First-principles data

LC-ωPBE-D3(BJ)/SMD//B3LYP-D4 run on aqueous cleavage of the Si-O bond of Si(OH)2-O in the ring Si(OH)2O(SiH2O)4 (a cluster model of SiO2) by OH⁻, plus 3 explicit H2O, etchant conc. 1 M, proceeding associatively (remark: this method missed its lab check) finished: effective activation Gibbs energy at 25 °C (maximum rise above the lowest preceding minimum, reactants included) = 65.4 kJ/mol, log10(k_Eyring/s⁻¹) per bond at 25 °C with 1 mol/L etchant = 1.3